Computed values

MACE-MPA-0 (machine-learned potential) gives ordered Sn0.5Ge0.5O2 [Pmmm] (under uniaxial strain of +4.5% in the [100] direction) a strain energy of 18.55 meV/atom and a uniaxial stress (tension positive) of 11.54 GPa.

DFT-PBEsol predicts that BaCN2 [R-3m] (-0.5% biaxial strain in the (0001) plane) has a strain energy of 0.289 meV/atom and a mean in-plane stress σ_∥ (positive = tensile) of -0.365 GPa.

DFT-HSE06 predicts that HgBaAsH [P4/nmm] ((001) biaxial strain, ε_∥ = -1.5%, ε_⊥ = 0) (remark: doubtful: it relaxed to a cell whose proportions differ from the given one's by over 8%) has a strain energy of 3.619 meV/atom and a mean in-plane stress σ_∥ (positive = tensile) of -1.778 GPa.

PET-OMat-S (machine-learned potential) gives silicon [Ia-3] (+1% biaxial strain parallel to (110)) a strain energy of 2.035 meV/atom and a mean in-plane stress σ_∥ (positive = tensile) of 1.790 GPa.

MACE-MPA-0 (machine-learned potential) predicts that ordered Ta0.5Nb0.5CoSi [P-4m2] (-1.5% biaxial strain parallel to (001)) has a strain energy of 6.450 meV/atom and a mean in-plane stress σ_∥ (positive = tensile) of -4.541 GPa.

BLYP+U gives aluminum vanadate [F-43m] (+2% biaxial strain parallel to (001)) a strain energy of 3.876 meV/atom and a mean in-plane stress σ_∥ (positive = tensile) of 1.432 GPa.

DFT-PBEsol gives aluminum nitride [P42/mnm] (under uniaxial strain of +1.5% in the [110] direction) a strain energy of 2.168 meV/atom and a uniaxial stress (tension positive) of 4.317 GPa.

r2SCAN+D3(BJ) gives Hf2Sn3S10 [P-3m1] (+5.4% shear strain between [11-20] and [0001]) a strain energy of 1.913 meV/atom and a shear component of the stress tensor of 0.490 GPa.

MACE-MPA-0 (machine-learned potential) predicts that MoPt2Au2 [P-3m1] (+2% uniaxial strain along [1-100], other dimensions held) has a strain energy of 5.186 meV/atom and a uniaxial stress (tension positive) of 4.825 GPa.

rVV10 predicts that PtSnS2Se2 [C2/m] (under uniaxial strain of -1.6% in the [001] direction) has a strain energy of 2.086 meV/atom and a uniaxial stress (tension positive) of -1.737 GPa.

rigid-ion Morse (force field) gives Mg2SiO4 [P-3m1] (+1.2% uniaxial strain along [11-20]) a strain energy of 0.478 meV/atom and a uniaxial stress (tension positive) of 1.171 GPa.

r2SCAN+SOC gives NaLa2TaO6 [P21/c] (+1.5% shear strain between [010] and [100]) a strain energy of 0.549 meV/atom and a shear component of the stress tensor of 0.843 GPa.

r2SCAN+rVV10 predicts that Sn3Ge8Pb [P3m1] (-1.5% biaxial strain in the (11-20) plane) has a strain energy of 5.153 meV/atom and a mean in-plane stress σ_∥ (positive = tensile) of -2.080 GPa.

rev-vdW-DF2 predicts that alpha-molybdenum ditelluride (-3% biaxial strain parallel to (0001)) has a strain energy of 23.30 meV/atom and a mean in-plane stress σ_∥ (positive = tensile) of -5.074 GPa.

DFT (LDA) predicts that yttrium oxyselenide [P-3m1] (+3.6% biaxial strain parallel to (0001)) has a strain energy of 29.34 meV/atom and a mean in-plane stress σ_∥ (positive = tensile) of 7.496 GPa.

PET-OMat-S (machine-learned potential) predicts that B19 IrW (+1.6% biaxial strain parallel to (001)) has a strain energy of 15.16 meV/atom and a mean in-plane stress σ_∥ (positive = tensile) of 9.824 GPa.

DFT-r2SCAN gives potassium tantalate [Pm-3m] (shear strain of +3.6% between the [001] and [110] directions) a strain energy of 5.536 meV/atom and a shear component of the stress tensor of 3.881 GPa.

DFT-PBEsol gives Sr4Br3Cl5 [Pm] (+3.6% shear strain between [100] and [010]) a strain energy of 1.188 meV/atom and a shear component of the stress tensor of 0.342 GPa.

GAM gives SnIn5Sb3Te [P1] (under uniaxial strain of -3.6% in the [010] direction) a strain energy of 6.871 meV/atom and a uniaxial stress (tension positive) of -1.525 GPa.

DFT-r2SCAN predicts that TiSi2-type Al2Ru (under uniaxial strain of -1.5% in the [010] direction) has a strain energy of 3.217 meV/atom and a uniaxial stress (tension positive) of -5.095 GPa.

DFT-PBEsol predicts that ordered Mg0.25Hg0.25Zn0.5S [R3m] (-2.4% biaxial strain parallel to (0001)) has a strain energy of 9.072 meV/atom and a mean in-plane stress σ_∥ (positive = tensile) of -2.872 GPa.

DFT-r2SCAN predicts that AlCa3O [Pm-3m] (under uniaxial strain of +1% in the [110] direction) (remark: doubtful: the k-mesh, or the interpolation on it, may be too coarse) has a strain energy of 0.618 meV/atom and a uniaxial stress (tension positive) of 0.901 GPa.

PBEsol+D3(BJ) predicts that ordered Rb0.5K0.5BrF [Cmcm] (+1.5% biaxial strain parallel to (100)) has a strain energy of 2.291 meV/atom and a mean in-plane stress σ_∥ (positive = tensile) of 1.002 GPa.

DFT-r2SCAN predicts that NaLiCuPS4 [I-4] (+1.6% biaxial strain in the (001) plane) has a strain energy of 1.229 meV/atom and a mean in-plane stress σ_∥ (positive = tensile) of 0.623 GPa.